Calculated properties

Compound	Space group	Case	experiment	Theory	Remark	Bulk modulus B$_0$ [GPa]
AuRuTi$_4$	P4/mmm	-	-	MACE-MPA-0 (machine-learned potential)	-	156
AgAl$_6$RhRu$_2$	Amm2	-	-	PET-OMat-S (machine-learned potential)	-	150
AuIO$_2$Sr$_2$	R-3m	in the unit cell of Ba$_2$AuO$_2$I	-	r2SCAN	-	23
C$_{10}$H$_8$BF$_2$N$_2$	P-1	-	-	rVV10	-	15
vanadium aluminum carbide	R-3m	-	V2AlC (MAX phase, P63/mmc): bulk modulus 201 GPa	PET-OMat-S (machine-learned potential)	-	151
Te$_6$Ti$_3$V	R-3	-	-	PET-OMat-S (machine-learned potential)	-	39
Al2B6N5P3	P3m1	-	-	SevenNet-0 (machine-learned potential)	-	222
InCuFe2S4	I-42m	-	-	MACE-MPA-0 (machine-learned potential)	-	57
AlCrLa$_2$O$_6$	P4/mmm	in the unit cell of Ac$_2$CrAlO$_6$	-	PBEsol	-	163
IrKS$_2$	P-3m1	-	-	LDA	-	84
Hf$_3$MgN	Pm-3m	-	-	r2SCAN	-	148
Au$_8$Zr	I4/mmm	-	-	EAM (force field)	-	142
Cu9AuSn2	P4/mmm	-	-	r2SCAN	-	136
Fe$_2$NiPZn	P4/mmm	-	-	SOGGA	not the ground state	131
CuMoPt$_2$	I4/mmm	-	-	MACE-MPA-0 (machine-learned potential)	-	263
Cl$_3$CsK$_2$	P-3m1	-	-	vdW-DF-cx	-	16
rock-salt cesium chloride	Fm-3m	-	CsCl (cesium chloride, Pm-3m): bulk modulus 18.27 GPa (single crystal, from stiffness constants)	PBEsol	-	15
Cr$_2$CuPt	P4/mmm	-	-	PET-OMat-S (machine-learned potential)	-	238
CoNbPt$_2$	P4/mmm	-	-	PET-OMat-S (machine-learned potential)	-	239
LiMgPtSb	F-43m	-	-	MACE-MPA-0 (machine-learned potential)	-	79
Rb3O4F	I4/mmm	-	-	SevenNet-0 (machine-learned potential)	-	19
AlIn$_5$P$_4$Sb$_2$	P3m1	-	-	r2SCAN	-	59
Al$_5$Co$_2$Mn	I4/mmm	-	-	PET-OMat-S (machine-learned potential)	-	130
V2Pt3	Cmcm	on the lattice of V2Ni3	-	PET-OMat-S (machine-learned potential)	-	658